Calculated properties

Within SevenNet-0 (machine-learned potential), Ba2BiNbO6 (P4/mmm) is found to have a G_H of 49.87 GPa, an E_Hill of 129.8 GPa, an elastic stiffness c11 of 219.7 GPa, an elastic stiffness c12 of 65.65 GPa, an elastic stiffness c13 of 55.90 GPa and an elastic stiffness c33 of 191.3 GPa. Pt8In2Se (#123) was studied in PET-OMat-S (machine-learned potential), where its G_H equals 38.11 GPa, its E_Hill equals 105.9 GPa, its elastic stiffness c11 equals 207.5 GPa, its elastic stiffness c12 equals 154.0 GPa, its elastic stiffness c13 equals 137.7 GPa and its elastic stiffness c33 equals 171.6 GPa. Within LDA, magnesium plumbide (#225) is found to have a G_H of 25.32 GPa, an E_Hill of 63.36 GPa, an elastic stiffness c11 of 71.17 GPa, an elastic stiffness c12 of 28.03 GPa, an elastic stiffness c44 of 28.18 GPa and a polycrystalline Poisson's ratio ν (Hill average) of 0.251. As measured, Mg2Pb (Fm-3m) has a shear modulus of 28.3 GPa, a Young's modulus of 68.2 GPa, a C11 of 71.7 GPa, a C12 of 22.1 GPa, a C44 of 30.9 GPa and a Poisson's ratio of 0.21. Hf3Ni4 (#148) was studied in PET-OMat-S (machine-learned potential), where its G_H equals 42.58 GPa, its E_Hill equals 117.2 GPa, its elastic stiffness c11 equals 212.3 GPa, its elastic stiffness c12 equals 134.8 GPa, its elastic stiffness c13 equals 119.6 GPa and its elastic stiffness c33 equals 241.9 GPa. Within SevenNet-l3i5 (machine-learned potential), La2YAlO6 (#148) is found to have a G_H of 52.39 GPa, an E_Hill of 139.9 GPa, an elastic stiffness c11 of 248.3 GPa, an elastic stiffness c12 of 109.1 GPa, an elastic stiffness c13 of 84.15 GPa and an elastic stiffness c33 of 229.2 GPa. In2GaAl3P6 (Cm) was studied in MACE-MPA-0 (machine-learned potential), where its G_H equals 38.95 GPa and its E_Hill equals 101.3 GPa. Within GGA-PBEsol, ordered Sc0.5Al0.5N (#123) is found to have a G_H of 177.7 GPa, an E_Hill of 422.9 GPa, an elastic stiffness c11 of 487.7 GPa, an elastic stiffness c12 of 65.00 GPa and an elastic stiffness c13 of 133.3 GPa. Zr2TiN3 (#164) was studied in MACE-MPA-0 (machine-learned potential), where its G_H equals 130.4 GPa, its E_Hill equals 334.6 GPa, its elastic stiffness c11 equals 423.8 GPa, its elastic stiffness c12 equals 159.5 GPa, its elastic stiffness c13 equals 182.3 GPa and its elastic stiffness c33 equals 413.3 GPa. Within MACE-MPA-0 (machine-learned potential), CsCl-type RhIn is found to have a G_H of 46.77 GPa, an E_Hill of 126.5 GPa, an elastic stiffness c11 of 172.8 GPa, an elastic stiffness c12 of 127.2 GPa, an elastic stiffness c44 of 75.26 GPa and a polycrystalline Poisson's ratio ν (Hill average) of 0.352. Ti4NiCu3Al4 (Pm) was studied in PET-OMat-S (machine-learned potential), where its G_H equals 71.15 GPa, its E_Hill equals 178.1 GPa, its polycrystalline Poisson's ratio ν (Hill average) equals 0.252, its longitudinal sound speed in the polycrystalline material equals 6.410 km s⁻¹, its polycrystalline shear wave velocity equals 3.692 km s⁻¹ and its Debye temperature from elastic constants equals 500.0 K. Within MACE-MPA-0 (machine-learned potential), CuIn4 (Ccce) is found to have a G_H of 8.60 GPa, an E_Hill of 24.16 GPa, a polycrystalline Poisson's ratio ν (Hill average) of 0.404, a longitudinal sound speed in the polycrystalline material of 2.710 km s⁻¹, a polycrystalline shear wave velocity of 1.087 km s⁻¹ and a Debye temperature from elastic constants of 127.3 K. CuAu-ordered GaP0.5As0.5 was studied in GFN1-xTB (tight binding), where its G_H equals 33.55 GPa, its E_Hill equals 85.42 GPa, its elastic stiffness c11 equals 114.1 GPa, its elastic stiffness c12 equals 29.06 GPa, its elastic stiffness c13 equals 46.06 GPa and its elastic stiffness c33 equals 94.49 GPa.